formula & case & method & remark & O 1s core-level binding energy (CLBE, from the surface's pre-adsorption vacuum level, aligned to one measured peak) [eV] & ΔEB(O 1s) relative to the substrate line [eV] \\
\hline
dried amorphous SiO2 surface with strained, exposed Si and a free OH density of 1.4 nm⁻² & surface O atom (bonded to 2 Si, and to Zr of the adsorbate; 0.6 Å below the adsorbate-free surface's top heavy atom) beside intact adsorbed Zr(NEtMe)4, surface coverage 0.69 nm⁻² & HSE06 ΔSCF on r2SCAN+rVV10 geometries & its lab check passed, but had no case like this; one small patch, and a learned potential made the glass; the surface is metastable, as it has a lower form; at best metastable, as a reacted form is lower & 537.02 & -1.14 \\
amorphous HfO2 with a surface OH density of 6.7 nm⁻² & surface O atom (bonded to H and 3 Hf; donating an H bond to Cl; 2.5 Å below the adsorbate-free surface's top heavy atom) beside intact adsorbed SiMeCl3, surface coverage 0.84 nm⁻² & HSE06 ΔSCF on r2SCAN+rVV10 geometries & its lab check passed, but had no case like this; one small patch, and a learned potential made the glass; at best metastable, as a reacted form is lower; a bond of the surface opens & 536.78 & 2.44 \\